DFT results

We ran PBE on NV⁻ in 3C-SiC (3 side C, ε = (−2, −2, +1)%) and found that its zero-phonon line is 1.103 eV.